Calculated properties

rhombohedral Au7 Nb6 (R-3m) by DFT-r2SCAN => volume per atom 17.9 Å3/atom
rhombohedral Re1 S3 Se1 Ti1 (R3m) by rVV10 => volume per atom 19.2 Å3/atom